cubic MgZrIrTl in F-43m by PBEsol => bulk modulus B 138 GPa
orthorhombic Ta5Mo in Cmmm by PBEsol => bulk modulus B 218 GPa
RbAlSi in P63/mmc by PBEsol => bulk modulus B 34 GPa
orthorhombic CsKAuAs in Ama2 by HSEsol+SOC => bulk modulus B 20 GPa
tetragonal Cu4TiTe4 in I-42m by PET-OMAD-S (machine-learned potential) => bulk modulus B 59 GPa
tetragonal Mg2PtAg in P4/mmm by PET-OMAD-S (machine-learned potential) => bulk modulus B 87 GPa
Au3Ag2 in C2/m by EAM (force field) => bulk modulus B 142 GPa
tetragonal Ba2YO3F in P4/nmm by SevenNet-l3i5+D3(BJ) (machine-learned potential) => bulk modulus B 76 GPa
tetragonal NiPdIn2 in P4/mmm by PET-OMAD-S (machine-learned potential) => bulk modulus B 129 GPa
orthorhombic TaVN2 in Pmm2 by MACE-MPA-0 (machine-learned potential) => bulk modulus B 314 GPa
Lu2VAsO8 in I-4m2 by LDA+U => bulk modulus B 162 GPa
PtInSn in F-43m by PBEsol => bulk modulus B 108 GPa
NbRuRhAl in I-4m2 by HSE06 => bulk modulus B 244 GPa
trigonal BaY2S3 in P-3m1 by PBEsol => bulk modulus B 80 GPa
hexagonal NbS in P-6m2 by PBEsol => bulk modulus B 199 GPa
orthorhombic Ca2ScN3 in Immm by PBEsol => bulk modulus B 122 GPa